compound & symmetry & case & theory & remark & result \\
\hline
CdZn2STeSe & Cm & - & PET-MAD-S 1.6 (machine-learned potential) & - & V/N 25.4 A^3/atom \\
BaIn2S2Se2 & Cccm & neutral Ba-on-In antisite, 28-atom cell, from the pure elements & AM05 & doubtful: it includes the strain energy of another functional's geometry & E$_f$ -0.82 eV \\
LuB$_2$C & Pbam, no. 55 & S$_{C}$ defect, sublattice concentration 1/8 & r²SCAN & - & substitution energy E$_{sub}$ 1.99 eV \\
NiMn$_2$O$_8$ & P$\bar{3}$, no. 147 & - & HSE06 & - & largest single-site spin moment (m$_{max}$) 1.635 Bohr magnetons \\
Cu$_2$GeTe$_3$ (copper germanium telluride) & Cm, no. 8 & Pb$_{Ge}$ defect, sublattice concentration 1/5 & optB88-vdW & - & mean density of states in a window of roughly ±0.4 eV centred on E$_F$ 0.295 states/eV per atom \\
ZnFe$_2$Ba$_3$O$_9$ & P$\bar{3}$m1, no. 164 & - & r²SCAN & - & mean density of states in a window of roughly ±0.4 eV centred on E$_F$ 0.276 states/eV per atom; spin polarization near E$_F$ -29.04 %; largest single-site spin moment (m$_{max}$) 2.688 Bohr magnetons \\
Sn$_2$Pt$_9$Mn & P4/mmm, no. 123 & neutral Va$_{Sn}$ defect, supercell of 24 atoms & PBEsol & - & mean density of states in a window of roughly ±0.4 eV centred on E$_F$ 0.772 states/eV per atom; spin polarization near E$_F$ 18.73 %; net magnetic moment of the simulation cell (spin only) 8.452 Bohr magnetons; largest single-site spin moment (m$_{max}$) 3.884 Bohr magnetons \\
Li2Ta3N5 & C2/m & (001) surface, 9.6 Å film & HSE06 & - & calculated bandgap 0.00 eV \\